First-principles data

## amorphous InGaZnO4, O atom (bonded to 1 In, 1 Ga and 1 Zn; 3.53 Å from the defect) at an O vacancy (charge 0; the missing O was bonded to 1 In, 2 Ga and 1 Zn; nearest metals In at 1.6 Å, Zn at 2.0 Å, Ga at 2.3 Å, Ga at 2.5 Å and Ga at 2.8 Å)
HSE06 on r²SCAN geometries results
remark: such values missed their lab check; a learned potential made the glass
¹⁷O quadrupole coupling constant (C_Q): 5.84 MHz